{"compound": "the reaction CoCp(CO)2* → Co(CO)2* + (Cp)* on Si-terminated CoSi2(111) precovered with 3.4 (Cp) per nm²", "system": "1.49 nm² cell", "method": "rev-vdW-DF2", "remark": "the barrier may be far too high, as the path may not begin at the reactant's lowest pose; the layer rearranges into a higher form than its reference, and a lower one may exist; the search may have missed a lower arrangement of the layer; DFT didn't follow the whole path", "TS Co···C distance (bond cleavage) [Å]": 2.08, "TS imaginary mode frequency with a frozen slab (absolute value) [cm⁻¹]": 86, "net Bader charge on the adsorbate in the activated complex [e]": -0.56, "ZPE correction to the forward barrier [eV]": -0.10}